Calculated properties

- cubic CdRuPdIn in #216, keeping the MgRuPdIn lattice: DFT-r2SCAN avg. NN distance r_NN 2.748 angstrom, mean Cd-site bond distance (CN = 8) 2.748 angstrom
- cubic perovskite CsYbCl₃, +0.8% uniaxial deformation along [110]: DFT-PBEsol (remark: doubtful) avg. NN distance r_NN 2.863 angstrom, shortest Cs–neighbor distance in the first coordination shell 3.726 angstrom, maximum distance from Cs to its first-shell neighbors 3.772 angstrom
- rhombohedral strontium hafnate in #148, +2% biaxial (0001) strain at constant perpendicular cell length: DFT-r2SCAN avg. NN distance r_NN 2.159 angstrom, shortest O–neighbor distance in the first coordination shell 2.075 angstrom, maximum distance from O to its first-shell neighbors 2.177 angstrom
- Cs2K2ZnP2 in R-3m, +1.5% biaxial strain in the (11-20) plane, other dimensions held: DFT-r2SCAN avg. NN distance r_NN 2.905 angstrom, shortest P–neighbor distance in the first coordination shell 2.208 angstrom, maximum distance from P to its first-shell neighbors 2.208 angstrom
- rhombohedral HgBiAs in #160, keeping the HgSbAs lattice: DFT-PBEsol avg. NN distance r_NN 2.849 angstrom, mean Bi-site bond distance (CN = 3) 2.799 angstrom
- tetragonal CdBeSe₂ in #122, keeping the MgBeSe₂ lattice: DFT-r2SCAN avg. NN distance r_NN 2.319 angstrom, mean Cd-site bond distance (CN = 4) 2.616 angstrom
- LaCo2Al in R-3m, on the lattice of LaPd2Al: DFT-r2SCAN avg. NN distance r_NN 2.575 angstrom, mean Co-site bond distance (CN = 10) 2.830 angstrom
- CsCdBi in P4/nmm, +3.6% shear strain between [100] and [001]: DFT-r2SCAN avg. NN distance r_NN 3.319 angstrom, shortest Cd–neighbor distance in the first coordination shell 3.052 angstrom, maximum distance from Cd to its first-shell neighbors 3.085 angstrom
- monoclinic AgHg₂ScSe₃S in #8, keeping the AgHg₂GaSe₃S lattice: DFT-r2SCAN avg. NN distance r_NN 2.514 angstrom, mean Sc-site bond distance (CN = 4) 2.524 angstrom
- Cs4Ag2PAs in P-6m2, on the lattice of Cs4Na2PAs: DFT-r2SCAN avg. NN distance r_NN 3.379 angstrom, mean Ag-site bond distance (CN = 3) 3.094 angstrom
- NaK3TiS4 in P-43m, on the lattice of NaAg3TiS4: DFT-r2SCAN avg. NN distance r_NN 2.472 angstrom, mean K-site bond distance (CN = 4) 2.536 angstrom
- Sc2SnSe in R-3m, on the lattice of Sc2GeSe: DFT-PBEsol avg. NN distance r_NN 2.684 angstrom, mean Sn-site bond distance (CN = 6) 2.789 angstrom